Computed values

When a Cl atom (bonded to Al, and to Si of the surface; one of 2 alike) of intact adsorbed AlMeCl2 on bare Si(100), with buckled dimers (p(2×2)) (coverage 0.85 per nm²) is calculated with PBEsol ΔSCF on r2SCAN+rVV10 geometries (remark: not checked against measurements; at best metastable, as a reacted form is lower), the core-level Cl 2p3/2 binding-energy shift (relative to Cl bonded to Al in gaseous AlMeCl2) is -1.16 eV. We ran r2SCAN ΔSCF on r2SCAN+rVV10 geometries on a Cl atom (bonded to Si, and to Ru of the surface) of intact adsorbed SiCl2 on (2×2)-O/Ru(0001) (0.25 ML, hcp hollow) (surface coverage 0.99 nm⁻²) (remark: not checked against measurements; a bond of the surface opens) and found that its core-level Cl 2p3/2 binding-energy shift (relative to Cl bonded to Si in gaseous SiCl2, after adding the adsorbate-free surface's work function) is -2.15 eV, its initial-state part of the Cl 2p3/2 shift (relative to Cl bonded to Si in gaseous SiCl2, after adding the adsorbate-free surface's work function) is 0.55 eV and its final-state (screening) part of the Cl 2p3/2 shift (relative to Cl bonded to Si in gaseous SiCl2, after adding the adsorbate-free surface's work function) is -2.70 eV. When a Cl atom (in Cl3HOTa; bonded to Ta; Cl-Ta 2.38 Å; one of 2 alike) of the adsorbed product of the step O-TaCl4* + H2O → O-TaCl3(OH)* + HCl (earlier: TaCl5 binds at O-H and loses Cl as HCl) on silanol-terminated SiO2 (α-cristobalite, (101) face) with 4.9 single ≡Si–OH sites per nm² (surface coverage 0.61 nm⁻²) is calculated with HSE06 ΔSCF on r2SCAN+rVV10 geometries (remark: not checked against measurements; the product may have lower forms), the core-level Cl 2p3/2 binding-energy shift (relative to Cl bonded to Ta in gaseous TaCl5, the mean over its unlike such atoms) is -1.19 eV. We ran PBEsol ΔSCF on r2SCAN+rVV10 geometries on a Cl atom (in Cl2Hf; bonded to Hf; one of 2 alike) of the adsorbed product of the step N-H* + N-HfCl3* → (N)2HfCl2* + HCl (earlier: HfCl4 binds at N-H and loses Cl as HCl) on β-Si3N4(0001) slab terminated by 6.0 NH2 and 6.0 NH per square nanometer of surface (surface coverage 0.67 nm⁻²) (remark: not checked against measurements; the product may have lower forms) and found that its core-level Cl 2p3/2 binding-energy shift (relative to Cl bonded to Hf in gaseous HfCl4) is -3.94 eV.